Calculated properties

Compound; Case; Functional; Density of states within about 0.4 eV of the Fermi level [states/eV per atom]; Spin polarisation near the Fermi level [%]; Net spin moment of the cell [μB]; Largest spin moment on one atom [μB]
D019 Mn3Ge; substitutional scandium on the manganese site (ScMn), substituted fraction x = 1/18; r2SCAN+rVV10; 0.698; -31.91; 58.66; 3.650